FrAg₃S₂ [No. 164]
functional: HSE06 hybrid DFT
computed band gap: 3.1 eV